Compound, Symmetry, Case, Theory, Remark, Result
wurtzite AlN with Zr on 6.25% of the cation sites and compensating vacancies on 2.08% of the cation sites, -, "(0001) film at +2% biaxial strain, one quasi-random Al44Zr3N48 cell, lowest unconstrained path found for polarization reversal in 48 formula units", HSE06 on r²SCAN+rVV10 geometries, not checked against measurements, switching barrier 63.6 meV per formula unit
one Co interstitial in phosphorus-doped silica glass with one P per eight Si, -, "charge +3, Fermi level at the gap centre, ⟨lowest-energy site⟩ averaged over the simulation cells", HSE06 on r²SCAN geometries, not checked against measurements; the glass is a bond-switching model; charge or spin leaves the guest in some cells; an electronic state is unsure, solution energy (against a free Co atom) 2.67 eV
"Si3H8 adsorption on CoSi(100) terminated by both Co and Si, bearing 1.9 preadsorbed ethylcyclopentadienyl ligands per nm²", -, slab area 1.56 × 10⁻¹⁴ cm² per cell, RPBE//rev-vdW-DF2, the same calculation in rev-vdW-DF2 missed its lab check on clean surfaces; it may split as it lands, adsorption energy (negative if bound) -1.25 eV
S at the coincidence interface of Ru(0001) with two sheets of graphene, -, "one solute atom per 0.82 nm², matched at 13:16 surface cells, rotated by 13.9°, graphene strained by -1% and -1%", r²SCAN+rVV10, "the same calculation in r2SCAN missed its lab check; an idealized interface, with no sites tried inside the graphene", Rice-Wang change in the work of separation per solute atom (negative if embrittling) (solute on the graphene fracture surface) 3.30 eV; change in the work of separation per area (solute on the graphene fracture surface) 0.65 J/m²
"zinc-blende ZnS(110) with one H2S per top-layer Zn, one third dissociated to SH + H", -, "C atom (in C6H18HfN3; bonded to 3 H and N; one of 6 alike) of the adsorbed product of the step S-H* + Hf(NMe2)4 → S-Hf(NMe2)3* + HNMe2, surface coverage 0.82 nm⁻²", r²SCAN ΔSCF on r²SCAN+rVV10 geometries, "not checked against measurements; the surface is metastable, as it has a lower form; the product may have lower forms", "core-level C 1s binding-energy shift (relative to C bonded to 3 H and N in gaseous Hf(NMe2)4, a mean over 8 such atoms) -0.69 eV; initial-state part of the C 1s shift (relative to C bonded to 3 H and N in gaseous Hf(NMe2)4, a mean over 8 such atoms) 0.19 eV; final-state (screening) part of the C 1s shift (relative to C bonded to 3 H and N in gaseous Hf(NMe2)4, a mean over 8 such atoms) -0.88 eV"
alpha-gallium(III) nitride, -, "pair made of S incorporated on the N sublattice and Li incorporated on the Ga sublattice (SN–LiGa), charge -1, atom: Ga with 3 N at 1.92 to 1.93 Å and 1 S at 2.22 Å, 2.2 Å from the defect", HSE06 ΔSCF on r²SCAN geometries, "such values missed their lab check, which had only other elements", core-level Ga 2p binding-energy shift (relative to the perfect crystal) -0.07 eV
"ZnO(10-10) (wurtzite, clean surface)", -, "surface Zn atom (bonded to 3 O, and to N of the adsorbate; 0.1 Å above the adsorbate-free surface's top heavy atom; one of 2 alike) beside the adsorbed product of the step SiH2(NEt2)2 → SiH2(NEt2)* + NEt2*, surface coverage 0.75 nm⁻²", r²SCAN ΔSCF on r²SCAN+rVV10 geometries, "its lab check passed, but had no case like this; the product may have lower forms", core-level Zn 2p3/2 binding-energy shift (relative to the substrate's own line) -0.02 eV; initial-state part of the Zn 2p3/2 shift (relative to the substrate's own line) 0.02 eV; final-state (screening) part of the Zn 2p3/2 shift (relative to the substrate's own line) -0.04 eV
Al(CH3)F2(ads) → AlF2(ads) + CH3(ads) on mixed-terminated (Al/Ru) RuAl(110), -, -, harmonic transition-state theory on r²SCAN+rVV10//rev-vdW-DF2, the same calculation in rev-vdW-DF2 missed its lab check on barriers; the slab's lower magnetic state isn't used, "log10 of the forward rate constant in s⁻¹ (200 °C) 12.3; log10 of the forward rate constant in s⁻¹ (300 °C) 12.4; log10 of the forward rate constant in s⁻¹ (400 °C) 12.4; log10 of the backward rate constant in s⁻¹ (300 °C, per site at unit coverages) 11.3; log10 of the reaction probability per collision from the gas (300 °C) 0.0"
the reaction W(CH3)6(g) + 6 H2O2(g) → W(s) + 6 CO2(g) + 15 H2(g), -, -, rev-vdW-DF2, "this method missed its lab check, putting depositions too far uphill", electronic reaction energy -15.98 eV; reaction free energy with each gas at 1 bar (200 °C) -26.26 eV; reaction free energy with each gas at 1 bar (300 °C) -27.85 eV; reaction free energy with each gas at 1 bar (400 °C) -29.47 eV
gaseous AsMe2(tBu)⁺, -, "doublet, cation of: (tert-butyl)dimethylarsine", ωB97X-D3(BJ), -, zero-point energy 5.362 eV
clean Mo(110), -, "band of the rock of CH3 bonded to Mo and Si (the lower in wavenumber of 2 such; 3 modes per cell) at the reacting site before the step F* + SiMe3* → SiMe3F (earlier: SiMe3F dissociates at its bond to F), computational cell 1.1 nm² in area", rev-vdW-DF2, not checked against measurements, "infrared intensity (per cell, field normal to the surface) 0.5 km/mol"
cubic Y2O3, Ia-3, "interstitial O, net spin 1 μB at charge -1 and 0 μB at charge -2", DD-r²SCAN, one charge is never the lowest (negative U), transition level above valence band (-1/-2) 2.42 eV; transition level below conduction band (-1/-2) 4.40 eV